Task: estimate the DFT-r2SCAN result for MgNb2S4 (130) (Pnnm, orthorhombic) (S termination above S and 2 Nb).
Answer: WF 4.58 eV

Task: estimate the DFT-r2SCAN result for a random alloy of CuBS1.781Se0.219 (I-42d).
Answer: mixing energy 5.4 meV per atom, regular solution parameter Ω 0.111 eV per shared site, theoretical density 4.30 g cm⁻³ and (V − V_Vegard)/V_Vegard 0.0 %

Q: What does DFT-HSE06 give for Li on Mg's site next to Na on Mg's site in MgO (Fm-3m)?
A: The association energy (Fermi level at the valence band maximum, > 0 is attractive) is 0.49 eV, the association energy (Fermi level in the middle of the gap, > 0 is attractive) is -0.46 eV, the association energy (Fermi level at the conduction band minimum, > 0 is attractive) is -0.46 eV and the association energy (neutral pair from neutral constituents, > 0 is attractive) is 0.51 eV.

Task: estimate the DFT-r2SCAN result for Fe2Pd3Au (101) (P4/mmm, tetragonal) (FePd termination above PdAu).
Answer: local magnetic moment of the topmost Fe atoms 3.28 μ_B and local magnetic moment of the topmost Pd atoms 0.28 μ_B

Task: estimate the DFT-r2SCAN result for Ag2GeSeS2 (010) (Cmc2_1, orthorhombic) (Ag2Se termination above Ge, from the bulk band edges).
Answer: valence band maximum below the vacuum level 5.71 eV

Task: estimate the DFT-r2SCAN result for the (100) surface of cotunnite-type SrH2 (Pnma) (ending in H over H and Sr, from the bulk band edges).
Answer: CBM depth below vacuum 1.79 eV

Task: estimate the DFT-r2SCAN result for migration of the Na interstitial in HfO2 (P2_1/c, monoclinic) (monoclinic, 1+ charge state).
Answer: Em in the (-1 0 2) plane 2.66 eV and upper bound on the 3D migration barrier 2.86 eV

Q: What does r2SCAN+rVV10 with HSE06 band edges give for a N-for-Se substitution in ordered CdSe0.5S0.5 (P-4m2, tetragonal) (remark: further charges may be stable)?
A: The no. of unpaired e⁻ (charge 0) is 1 and the no. of unpaired e⁻ (charge -1) is 0.00.

Task: estimate the r2SCAN with HSE06 band edges result for a Na vacancy in Na8Ga2O7 (P2_1/c, monoclinic) (4e (0.16, 0.5, 0.48)) (remark: further charges may be stable).
Answer: no. of unpaired e⁻ (charge 0) 1 and no. of unpaired e⁻ (charge -1) 0.00

Task: estimate the r2SCAN+rVV10 result for ordered CdTe0.25Se0.75 (210) (P-43m, cubic) (Se (out of TeSe) termination above Cd, half a layer of Se and Cd, from the bulk band edges).
Answer: CBM depth below vacuum 5.46 eV

Task: estimate the r2SCAN+rVV10 result for a random alloy of CdGe0.875Si0.125As2 (I-42d).
Answer: average Ge–As nearest-neighbor distance 2.43 Å and average Si–As nearest-neighbor distance 2.37 Å

Q: What does DFT-r2SCAN give for a neutral O vacancy in ZnAl2O4 spinel (Fd-3m, cubic) (μ_O at the O-rich limit)?
A: The defect formation enthalpy ΔHf is 6.29 eV.